First-principles data

r2SCAN run on ScZr2Ga2 (P4/mbm), (221) facet finished: specific surface energy = 1.83 J m⁻²
r2SCAN run on CoTi2S4 (C2/m) finished: site magnetic moment (max.) = 1.76 Bohr magnetons, magnetization = 0.00 T, spin polarization ratio at the Fermi energy (absolute value) = 0.00 %, ferromagnetic stabilization energy relative to the lowest competing magnetic order = -26.3 meV per magnetic atom
HSE06+D3 run on GdBiTe3 (R3m) finished: calculated min. direct gap = 1.18 eV, ρ_calc = 7.66 g/cc, energy above the lowest-energy combination of other phases = 63 meV per atom
r2SCAN run on NaPt2Ga4 (Pnma), (101) facet finished: specific surface energy = 0.75 J m⁻²
HSE06+D3 run on Zn2C8O8N12H20ICl3 (P1) finished: average volume per atom = 10.8 Å³ per atom
RPBE run on Sc5MgGa3 (P63/mcm), (10-10) facet finished: energy of hydrogen adsorption with the revised Perdew–Burke–Ernzerhof (RPBE) functional = -1.20 eV, ΔE_ads(OH) at the RPBE level = -2.71 eV, E_ads(H) − E_ads(OH) (RPBE) = 1.51 eV
r2SCAN+rVV10 run on Bi3SbSe6 (Cm) finished: calculated energy gap = 0.47 eV
r2SCAN, quasi-harmonic to first order run on double perovskite Sr2InTaO6 finished: average linear CTE at room temperature (r2SCAN) = 8.0 ppm/K, r2SCAN average linear TEC in the range 300–1000 K = 9.2 ppm/K, thermodynamic Gruneisen parameter γ_th at room temperature from the r2SCAN meta-GGA = 1.52, r2SCAN thermal pressure coefficient at room temperature = 3.81 MPa/K
HSE06 run on ZnCrO4 (zinc chromate) (Cmcm) finished: calculated min. direct gap = 3.38 eV
HSE06 run on K3Se5 (P1) finished: calculated energy gap = 1.63 eV
r2SCAN+rVV10 run on wurtzite gallium antimonide finished: ρ_calc = 5.60 g/cc, energy above the lowest-energy combination of other phases = 12 meV per atom, cohesive energy (E_coh) = 3.11 eV/atom [measured: GaSb (F-43m): density = 5.61 g/cm³ (300 K), cohesive energy = 138.6 kcal/mol, or 3.005 eV per atom]
r2SCAN run on Cu2GeTe2S (Imm2), neutral copper vacancy (V_Cu) finished: ΔM_tot per vacancy = 0.00 Bohr magnetons